First-principles data

crystal & symmetry & system & functional & remark & highest saddle-point energy along the Mn diffusion path relative to bulk Mn [eV] \\
\hline
tantalum & Im$\bar{3}$m & Mn interstitial migration & PBEsol on r²SCAN geometries & not checked against measurements; a lower path may be missing & 3.36 \\